First-principles data

GaN, two-dimensional structure; rSCAN (remark: doubtful; without LO-TO splitting); highest-frequency Γ mode without LO–TO splitting 792 cm⁻¹